RbAcS2 [R-3m]
functional: G0W0 with the Bethe-Salpeter equation (from r2SCAN)
energy of the lowest direct exciton by G0W0 and the Bethe-Salpeter equation: 4.15 eV
theoretical binding energy of the exciton that the optical gap counts: 0.48 eV

tetragonal LuSF [P4/nmm]
functional: G0W0 from r2SCAN (with r2SCAN's spin-orbit coupling added)
theoretical least direct gap by G0W0 with spin-orbit coupling: 2.88 eV
theoretical excess of the least direct gap over the band gap by G0W0 with spin-orbit coupling: 0.00 eV

monoclinic AgCrF3 [C2/c]
functional: r2SCAN+U
energy of formation: -2.06 eV/atom

hexagonal NpCoP [P-6m2]
functional: r2SCAN meta-GGA
theoretical band gap: 0.00 eV

monoclinic CoAs2O7 [C2]
functional: r2SCAN+U
largest atomic moment: 0.95 μB
magnetisation: 0.00 T
lead of parallel spins over the best other order: -3 meV per magnetic atom

NaCaC9 [P-3m1], compare: mixture
functional: DFT (PBE)
volume in PBE: 12.51 Å³ per atom
formation energy in PBE: -0.006 eV per atom

rhombohedral LiCuPdI6 [R3]
functional: r2SCAN+rVV10
energy of formation: -0.42 eV/atom

SbB3O6 [C2]
functional: r2SCAN+D4
theoretical band gap: 4.42 eV

Li3Cu2ZnIn2 [I-4m2]
functional: r2SCAN meta-GGA
energy of formation: -0.17 eV/atom

Pd3Pb2S2 [C2/c]
functional: r2SCAN meta-GGA
energy of formation: -0.49 eV/atom

TiMn2 Laves phase
functional: DFT (PBE)
theoretical band gap: 0.00 eV

tetragonal Li2CaSiS4 [I-42m]
functional: r2SCAN+rVV10
energy of formation: -1.53 eV/atom